First-principles data

Task: estimate the DFT-PBE result for HgCd3Te4 [P-43m, no. 215].
Answer: mixing enthalpy with respect to F-43m CdTe and F-43m HgTe 3.420 meV atom⁻¹

Task: estimate the RPBE result for Hg3CdTe4 [P-43m, no. 215].
Answer: mixing enthalpy with respect to F-43m CdTe and F-43m HgTe 3.276 meV atom⁻¹